When the (10-10) surface of FeAl6Si2 in P-62m (5.8 Å film) is calculated with BEEF-vdW (remark: doubtful: it includes the strain energy of another functional's geometry), the surface energy is 1.03 J/m2.
When the (001) surface of NiCu in C2/m (8.5 Å film) is calculated with vdW-DF-cx (remark: doubtful: it includes the strain energy of another functional's geometry), the surface energy is 2.56 J/m2.
When a (001) slab of monoclinic Ta9Nb2 in C2/m (d_slab = 10.9 Å) is calculated with r2SCAN, the surface energy is 2.95 J/m2.
When the (110) surface of CoPt2 in I4/mmm (9.6 Å film) is calculated with MEAM (force field), the surface energy is 2.30 J/m2.
When the (010) surface of V5Pd in C2/m (9.1 Å film) is calculated with HSE06 (remark: doubtful: it includes the strain energy of another functional's geometry), the surface energy is 2.83 J/m2.
When a (100) slab of tetragonal Ag4TeO5 in I4/m (d_slab = 12.4 Å) is calculated with LDA (remark: doubtful: it includes the strain energy of another functional's geometry), the surface energy is 1.15 J/m2.
When the (100) surface of Nb5Ni in Cmmm (9.1 Å film) is calculated with r2SCAN, the surface energy is 2.23 J/m2.
When the (010) surface of RaMg2S3 in Immm (5.2 Å film) is calculated with HSE06, the surface energy is 0.36 J/m2.